According to r2SCAN, permingeatite (Cu3SbSe4) has an E_form of -0.23 eV atom⁻¹. As measured, Cu3SbSe4 (I-42m) has a formation enthalpy of -178.6 kJ/mol (298 K, EMF). At the PET-OMat-S (machine-learned potential) level, the (100) surface plane of tetragonal strontium gold silicide SrAuSi3 in I4mm (thickness t = 4.4 Å) shows a γ_surf of 0.65 J/m². According to PBE, a neutral As monovacancy in rhombohedral GaAl3AsSb3 in R3m (32-atom cell, chemical potentials of the pure elements) has an E_f of 3.32 eV. According to PBEsol, a neutral Ag monovacancy (site 2 of 2) in cubic silver copper selenide Ag2Cu3Se4 in P-43m (calculated in a cell of 36 atoms) has an electronic density of states near the Fermi level (within about 0.4 eV) of 0.697 states/eV per atom. According to PBEsol, the (10-10) surface plane of rhombohedral Co3Cu3Al2 intermetallic in R-3m (thickness t = 3.5 Å) has a work function Φ of 4.39 eV. At the PET-MAD-S 1.6+D3(BJ) (machine-learned potential) level, K2AlF5 in P4/mmm shows an E_form of -3.57 eV atom⁻¹. According to PBEsol, a neutral Fe-on-Co antisite in Co3NiFe8 in Pm-3m (24-atom cell, from the pure elements) has an E_f of 0.50 eV. At the PBE level, the (100) surface plane of tetragonal cerium iron cobalt germanide CeFeCoGe2 in I-4m2 (thickness t = 6.0 Å) (remark: doubtful: it includes the strain energy of another functional's geometry) shows a γ_surf of 1.73 J/m². According to PBEsol, the (11-20) surface plane of rhombohedral strontium calcium oxide SrCa3O4 in R-3m (thickness t = 3.4 Å) has an electron affinity of 1.40 eV. At the PBE+D3(BJ) level, 2H-tungsten diselenide (at a (0001) biaxial strain of +1%) shows a calculated largest energy gap near the Fermi level of 0.847 eV and a calculated HOMO-LUMO gap of 0.847 eV. As measured, WSe2 (P63/mmc) has a band gap of 1.2 eV (n-type). At the PET-OMAD-S (machine-learned potential) level, neutral C in an interstitial position in osbornite (titanium mononitride) (N-rich limit, 32-atom supercell) shows an E_f of 5.77 eV. At the LDA level, the (010) surface plane of orthorhombic magnesium cadmium zinc telluride Mg2CdZn2Te5 in Imm2 (thickness t = 4.4 Å) shows an ionization energy of 5.78 eV.